Simulation summary

With DFT (PBEsol), we obtain for a neutral La interstitial in La2AgIr3Ge4 in C222 (30-atom cell, from the pure elements) a formation energy of 3.69 eV. With rVV10, we obtain for a nanosheet of β-tellurium monoiodide in C2/m (1 layer) a cleavage energy of 0.34 J/m2. Calculations on TiTaMo4 in Cmmm with HSE06 hybrid DFT (remark: doubtful: it includes the strain energy of another functional's geometry) yield a formation energy of -0.17 eV/atom. With r2SCAN meta-GGA, we obtain for a (101)-oriented surface of tetragonal EuAgSeF in P4/nmm (11.1 Å film) a net magnetic moment of 1.75 μB/atom. With SevenNet-0+D3(BJ) (machine-learned potential), we obtain for S-site N (N_S) (next to 2 Hg and 4 Mg) in orthorhombic ordered Mg₀.₇₅Hg₀.₂₅S in Cmmm (1 in 16) a substitution energy of 2.60 eV. With rVV10, we obtain for a nanosheet of diindium pentatelluride(II) (1 layer) a mean electron effective mass of 0.43 m_e. With HSE06 hybrid DFT, we obtain for a neutral Sn-on-In antisite (site 4 of 5) in MgIn12Sn3 in P4/mmm (32-atom cell, from the pure elements) (remark: doubtful: it includes the strain energy of another functional's geometry) a formation energy of 0.15 eV. Calculations on a neutral missing Li atom (v_Li) (site 3 of 3) in monoclinic Li₂TaO₃ in C2/m (36-atom cell) with r2SCAN meta-GGA yield a calculated widest gap near the Fermi level of 2.703 eV and a calculated gap between filled and empty levels of 0.088 eV. With r2SCAN meta-GGA, we obtain for rhombohedral La₂Rh₃Hg in R3̄m a formation energy of -0.61 eV/atom. Calculations on Bi substituting for Pd (site 2 of 2) in Ba2CaPd3O6 in Fmmm (1 in 6) with r2SCAN meta-GGA yield a net spin moment of the cell of 1 μB and a largest spin moment on one atom of 0.136 μB. Calculations on O-site S (S_O) (site 1 of 4) in monoclinic Hf₃SnO₈ in P2 (1 in 16) with r2SCAN meta-GGA yield a calculated widest gap near the Fermi level of 3.084 eV and a calculated gap between filled and empty levels of 3.084 eV. Calculations on the (110) surface of Ti3AlO in Cmcm (11.6 Å film) with WC (remark: doubtful: it includes the strain energy of another functional's geometry) yield a surface energy of 2.39 J/m2.